Calculated properties

Cu2NiAl (P4/mmm)
functional: r²SCAN
mean Bader basin volume (Cu): 13.0 Å³
mean Bader basin volume (Ni): 14.2 Å³
mean Bader basin volume (Al): 6.3 Å³

AlGa$_3$Co$_4$ (#123)
functional: r²SCAN
mean Bader basin volume (Co): 13.3 Å³
mean Bader basin volume (Ga): 11.4 Å³
mean Bader basin volume (Al): 5.1 Å³

Au$_2$Eu$_3$ (#148)
functional: r²SCAN
mean Bader basin volume (Eu): 25.3 Å³
mean Bader basin volume (Au): 36.4 Å³

NaMg4Pd5 (P4/mmm)
functional: r²SCAN
mean Bader basin volume (Na): 9.1 Å³
mean Bader basin volume (Mg): 5.5 Å³
mean Bader basin volume (Pd): 26.3 Å³